DFT results

Compound & Symmetry & Method & Intraband plasma frequency [eV] & rms electron group velocity at EF [×10⁵ m/s] & Product of electrical resistivity ρ and carrier mean free path λ [×10⁻¹⁶ Ω m²] & ħω_p,min [eV] & max. plasma freq. [eV] & Figure of merit ρλ along the optimal transport axis [×10⁻¹⁶ Ω m²] \\
\hline
Sc2RuCu & P4/mmm & r2SCAN & 5.34 & 5.87 & 10.4 & 5.16 & 5.42 & 9.77 \\
Pd4CuAg & P4/mmm & r2SCAN & 5.70 & 4.52 & 8.71 & 4.85 & 6.08 & 7.44 \\
BaCu2Zn & Pmmn & r2SCAN & 4.34 & 5.37 & 15.8 & 1.94 & 5.16 & 11.5 \\
La10Si17 & Imm2 & r2SCAN & 1.83 & 3.02 & 48.3 & 1.25 & 2.29 & 33.0 \\